First-principles data

rev-vdW-DF2 on r²SCAN+rVV10 geometries predicts that the reaction Si-CH3 + NH3 → Si-NH2 + CH4 of one molecule with one Si-CH3 bond in amorphous organosilicate dielectric (SiCOH) containing one -CH3 group per silicon atom (simulated as Si22C22O33H66) (site selected as typical, Si–C distance 1.84 Å, first shell of 3 O and 1 C for the attacked Si, 3 H and 1 Si for the leaving C, Si–C–neighbor angles 109°, 111°, 113°) (remark: the same calculation in r2SCAN+rVV10 missed its lab check on reaction energies; the glass is a bond-switching model) has a ΔE_r (free gas + empty glass → reacted glass + free gaseous byproduct, < 0 if favorable) of -0.63 eV.
r²SCAN+rVV10 gives atomic S adsorbed on Si(100)-(2×1), with one H on each dimer atom (coverage of 0.85 × 10¹⁴ cm⁻²) (remark: a bond of the surface opens) a shortest bond from adsorbate S to surface Si of 2.16 Å.